Sn5Se4Te [C2/m], at 0.5 GPa by PBEsol -> calculated band gap Eg 0.00 eV [experiment: SnSe0.8Te0.2 (alloy, Pnma) at ambient pressure: optical gap 0.6 eV (298 K, Te content approximately 20%, near solubility limit)]
WVSeTe3 [P3m1] by optB88-vdW (remark: doubtful) -> D(E) averaged from about 0.2 eV below to about 0.2 eV above EF 0.172 states/eV per atom, spin polarization near the Fermi level -29.35 %